First-principles data

- the reaction Ru(acac)3* → Ru(CH3C(O)CHC(CH2)O)(acac)2* + H* on Ru(0001) precovered with 5.0 H per nm², 1.59 nm² cell, acac: acetylacetonate: RPBE//rev-vdW-DF2 (remark: the search may have missed a lower arrangement of the layer; the reactant is unbound in this method, so this means little) reaction barrier measured from the adsorbed reactant 0.25 eV
- the reaction CH2NH* → CH2N* + H* on Mo(111): RPBE//rev-vdW-DF2 reaction barrier measured from the adsorbed reactant 1.12 eV, E_TS relative to the gas-phase reactant -0.48 eV